Calculated properties

crystal & case & theory & remark & Maxwellian electron-impact ionization rate coefficient at T$_{e}$ = 2 eV [m³/s] & Maxwellian electron-impact ionization rate coefficient at T$_{e}$ = 3 eV [m³/s] & Maxwellian electron-impact ionization rate coefficient at T$_{e}$ = 5 eV [m³/s] & Maxwellian electron-impact ionization rate coefficient at T$_{e}$ = 10 eV [m³/s] \\
\hline
gaseous SiBr4 & name: silicon tetrabromide & binary-encounter-Bethe (BEB) theory on G0W0 levels//ωB97X-D3(BJ) & not checked against measurements & 5e-16 & 4.6e-15 & 3e-14 & 1.5e-13 \\
gaseous SiH(NHtBu) & name: (tert-butylamido)hydridosilicon & binary-encounter-Bethe (BEB) theory on G0W0 levels//ωB97X-D3(BJ) & not checked against measurements & 6.9e-16 & 4.8e-15 & 2.8e-14 & 1.4e-13 \\
gaseous SbOF3 & name: trifluorooxoantimony & binary-encounter-Bethe (BEB) theory on G0W0 levels//ωB97X-D3(BJ) & not checked against measurements & 4.2e-17 & 5.5e-16 & 5.3e-15 & 3.8e-14 \\
gaseous GeH2(iBu) & name: dihydrido(isobutyl)germanium & binary-encounter-Bethe (BEB) theory on G0W0 levels//ωB97X-D3(BJ) & not checked against measurements & 5.7e-16 & 4.1e-15 & 2.5e-14 & 1.2e-13 \\
gaseous ZnH(OSiMe3) & name: hydrido(trimethylsiloxo)zinc & binary-encounter-Bethe (BEB) theory on G0W0 levels//ωB97X-D3(BJ) & not checked against measurements & 3.3e-16 & 3.1e-15 & 2.2e-14 & 1.2e-13 \\
gaseous NCl2Br & name: bromodichloroamine & binary-encounter-Bethe (BEB) theory on G0W0 levels//ωB97X-D3(BJ) & not checked against measurements & 2.8e-16 & 2.5e-15 & 1.7e-14 & 9e-14 \\
gaseous NbMe5 & name: pentamethylniobium & binary-encounter-Bethe (BEB) theory on G0W0 levels//ωB97X-D3(BJ) & not checked against measurements & 7.8e-16 & 5.9e-15 & 3.6e-14 & 1.8e-13 \\
gaseous Rh(PF3)3 & name: tris(trifluorophosphine)rhodium & binary-encounter-Bethe (BEB) theory on G0W0 levels//ωB97X-D3(BJ) & not checked against measurements & 5.3e-16 & 3.7e-15 & 2.3e-14 & 1.3e-13 \\
gaseous CF3CF2CH3 & name: 1,1,1,2,2-pentafluoropropane & binary-encounter-Bethe (BEB) theory on G0W0 levels//ωB97X-D3(BJ) & not checked against measurements & 2.7e-17 & 4.7e-16 & 5.5e-15 & 4.6e-14 \\
gaseous CH2(SiH3)2 & name: 1,3-disilapropane & binary-encounter-Bethe (BEB) theory on G0W0 levels//ωB97X-D3(BJ) & not checked against measurements & 2.1e-16 & 2.2e-15 & 1.6e-14 & 8.8e-14 \\
gaseous Te(SiMe3)Cl & name: chloro(trimethylsilyl)tellurium & binary-encounter-Bethe (BEB) theory on G0W0 levels//ωB97X-D3(BJ) & not checked against measurements & 1.1e-15 & 7e-15 & 3.9e-14 & 1.8e-13 \\
gaseous GeCl3(dmae) & name: trichloro(2-dimethylaminoethoxy)germane & binary-encounter-Bethe (BEB) theory on G0W0 levels//ωB97X-D3(BJ) & not checked against measurements & 5.3e-16 & 5e-15 & 3.5e-14 & 1.9e-13 \\
gaseous MnEt(CO)4 & name: tetracarbonyl(ethyl)manganese & binary-encounter-Bethe (BEB) theory on G0W0 levels//ωB97X-D3(BJ) & not checked against measurements & 6.4e-16 & 4.2e-15 & 2.5e-14 & 1.3e-13 \\
gaseous Al(NCO)2 & name: bis(isocyanato)aluminium & binary-encounter-Bethe (BEB) theory on G0W0 levels//ωB97X-D3(BJ) & not checked against measurements & 2.5e-16 & 2.1e-15 & 1.4e-14 & 7.4e-14 \\
gaseous SnCl4(NMe3) & name: tetrachloro(trimethylamine)tin & binary-encounter-Bethe (BEB) theory on G0W0 levels//ωB97X-D3(BJ) & not checked against measurements & 5.2e-16 & 5e-15 & 3.6e-14 & 2e-13 \\
gaseous GeHFCl & name: chlorofluorogermyl radical & binary-encounter-Bethe (BEB) theory on G0W0 levels//ωB97X-D3(BJ) & not checked against measurements & 1.5e-16 & 1.3e-15 & 9.6e-15 & 5.3e-14 \\
gaseous CoClBr & name: bromochlorocobalt & binary-encounter-Bethe (BEB) theory on G0W0 levels//ωB97X-D3(BJ) & not checked against measurements & 2.3e-16 & 2.1e-15 & 1.5e-14 & 7.5e-14 \\
gaseous NHCl & name: chlorohydridonitrogen & binary-encounter-Bethe (BEB) theory on G0W0 levels//ωB97X-D3(BJ) & not checked against measurements & 8.9e-17 & 8.7e-16 & 6.4e-15 & 3.6e-14 \\
gaseous MoCl5(OH) & name: pentachloro(hydroxo)molybdenum & binary-encounter-Bethe (BEB) theory on G0W0 levels//ωB97X-D3(BJ) & not checked against measurements & 4.8e-16 & 4.6e-15 & 3.2e-14 & 1.7e-13 \\
gaseous SiCl(NH2)2 & name: diamidochlorosilicon & binary-encounter-Bethe (BEB) theory on G0W0 levels//ωB97X-D3(BJ) & not checked against measurements & 4.7e-16 & 3.3e-15 & 1.9e-14 & 9.2e-14 \\
gaseous YH(OEt)2 & name: diethoxohydridoyttrium & binary-encounter-Bethe (BEB) theory on G0W0 levels//ωB97X-D3(BJ) & not checked against measurements & 7e-16 & 5.1e-15 & 3e-14 & 1.5e-13 \\
gaseous Ti(SH)4 & name: tetrakis(sulfanyl)titanium & binary-encounter-Bethe (BEB) theory on G0W0 levels//ωB97X-D3(BJ) & not checked against measurements & 7.4e-16 & 5.9e-15 & 3.6e-14 & 1.7e-13 \\
gaseous SiHBr & name: bromosilylene & binary-encounter-Bethe (BEB) theory on G0W0 levels//ωB97X-D3(BJ) & not checked against measurements & 3.9e-16 & 2.9e-15 & 1.7e-14 & 7.5e-14 \\
gaseous Nb(NtBu)Br & name: bromo(tert-butylimido)niobium & binary-encounter-Bethe (BEB) theory on G0W0 levels//ωB97X-D3(BJ) & not checked against measurements & 1.4e-15 & 8.5e-15 & 4.5e-14 & 2e-13 \\